Simulation summary

* Mo/o-Hf$_{0.5}$Zr$_{0.5}$O$_{2}$/Mo stack in short circuit ((001)-oriented Pca2_1 film, (110)-oriented metal), 8 cation planes thick, ordered alloy, bcc Mo strained to fit the film, abrupt single-domain model, polarization counted from cubic fluorite, with 1/6 O removed for each outermost cation at its top interface, polarized toward the top interface: r2SCAN+rVV10 (remark: the same calculation in HSE06 missed its lab check) n-type SBH (polarization away from the interface) 1.65 eV, electron barrier height for polarization directed toward the interface 1.51 eV, depth of the valence-band maximum below the electrode Fermi level (P away from the interface) 2.96 eV, hole Schottky barrier height with polarization pointing toward the interface 3.11 eV
* a-InGaZnO$_{4}$, O atom (bonded to 2 In and 2 Ga; 2.55 Å from the defect) at an O vacancy holding two H (charge 0; as two H on metals; the missing O was bonded to 3 In and 1 Zn; nearest metals In at 1.8 Å, Zn at 2.0 Å, In at 2.2 Å, In at 2.6 Å and Ga at 3.5 Å): r²SCAN (remark: such values missed their lab check; a learned potential made the glass; includes a lasting rearrangement of the glass) ¹⁷O QCC (C_Q) -0.98 MHz, EFG asymmetry parameter η 0.22